formula & symmetry & case & theory & remark & Fermi contact term of the ¹¹⁹Sn hyperfine interaction [MHz] & anisotropic ¹¹⁹Sn hyperfine coupling constant b (A∥ = a + 2b) [MHz] \\
\hline
rutile SnO$_{2}$ & - & zinc atom occupying a tin lattice site, charge -1, spin 1/2, about Cs symmetry, nucleus: Sn with 6 O at 2.01 to 2.08 Å, 4.69 Å from the atom with the most spin & DFT-HSE06 & the isotropic part lacks core polarization & 16.0 & 0.36 \\
monoclinic HfO2 & P21/c & Sn on Hf's site next to W on Hf's site, charge +1, spin 1/2, about C1 symmetry, nucleus: Sn with 6 O at 2.02 to 2.17 Å, part of the defect, 3.65 Å from the atom with the most spin & DFT-HSE06 & the isotropic part lacks core polarization & -81.1 & -2.35 \\